Calculated properties

ScV2Al4 (space group I4/mmm), (321) surface | GGA-PBEsol | surface formation energy 2.01 J m-2
ullmannite-type BiIrSe | HSE06 hybrid DFT | calculated smallest direct band-gap energy E$_g$,dir 1.61 eV
Ga4SbP3 (space group Amm2), (100) surface | r2SCAN+rVV10 | surface formation energy 0.82 J m-2
tetragonal ZrZnAl$_2$ (space group #123) | r2SCAN meta-GGA | elastic shear modulus 86 GPa | E 205 GPa
orthorhombic NbAl$_2$ (space group #62) | r2SCAN meta-GGA | incompressibility 139 GPa
triclinic MgV$_4$O$_{10}$ (space group #2) | Boltzmann equation in r2SCAN+U | fraction of the lattice thermal conductivity from wave-like tunneling at 300 K in r2SCAN with a Hubbard U correction 4.87 % | mean relative phonon linewidth at 300 K (r2SCAN+U) 1.8 %
(100)-oriented monoclinic AgSbTe surface (space group #12) | r2SCAN meta-GGA | work function 4.48 eV
monoclinic CaFeF$_5$ (space group #14) | r2SCAN meta-GGA | elastic shear modulus 29 GPa | E 74 GPa